Computed values

[PBEsol] O7 Sc2 Si1 Ti1 (#8): energy of mixing ΔE_mix (reference states: Sc2Si2O7 and Sc2Ti2O7, both in space group C2/m) = 6.398 meV atom⁻¹